DFT results

formula; case; theory; remark; peak cross-section of the O K-edge absorption (1st of 3 peaks) [Mb]; peak cross-section of the O K-edge absorption (2nd of 3 peaks) [Mb]; peak cross-section of the O K-edge absorption (3rd of 3 peaks) [Mb]
In-Zn-O in the amorphous phase (In:Zn at. ratio 1:1); O atom (neighbours Zn at 1.98 Å (which has 4 O), In at 2.05 Å (5 O), In at 2.16 Å (6 O)), defect-free, quenched sample 2, 1 eV broadening, energy scale calibrated to ZnO's measured peak; r2SCAN with half a core hole; "not checked against measurements; a learned potential made the glass"; 0.97; 1.16; 0.40